Computed values

crystal  symmetry  functional  mean interband ε2 from 800 to 2500 nm
SrRuIn4  Pmma  DFT-r2SCAN  22
Ba₂PtSn₃  #25  DFT-r2SCAN  21
PtZn2Al6  Immm  DFT-r2SCAN  21
LaMg₆Si₂  #123  DFT-r2SCAN  50
Sc₃Rh₂Ir  #164  DFT-r2SCAN  52
Y₄B₃C₄  #2  DFT-r2SCAN  7.7
HfIrPdZn  #119  DFT-r2SCAN  26
CuAg5  C2/m  DFT-r2SCAN  2.1
Y₃RhPt₂AlSn₂  #38  DFT-r2SCAN  16
HfNiAl₄  #63  DFT-r2SCAN  44
Y₃PdIn₂Al₃  #189  DFT-r2SCAN  27
Y2AgO2  I4/mmm  DFT-r2SCAN  5.4
Sc2ZrAlN  P4/mmm  DFT-r2SCAN  7.4
Cu₃Ag₂Au₃  #71  DFT-r2SCAN  21
ScZrRu  #63  DFT-r2SCAN  34
Zr5In6  Immm  DFT-r2SCAN  40